rigid-ion Morse (force field) gives Ni₄TiSiO₈ (F-43m) a mean atomic volume of 10.1 Å^3/atom.

rigid-ion Morse (force field) gives SnGe3O8 (P2) a mean atomic volume of 9.9 Å^3/atom.